We ran DFT (r2SCAN) on cobalt in an interstitial position in rhombohedral lanthanum aluminate and found that its net atomic charge of Co from Bader analysis, defect charge state +3 is 1.23 e, its net atomic charge of Co from Bader analysis, defect charge state +2 is 1.02 e, its net atomic charge of Co from Bader analysis, defect charge state +1 is 0.72 e and its net atomic charge of Co from Bader analysis, defect charge state 0 is 0.46 e.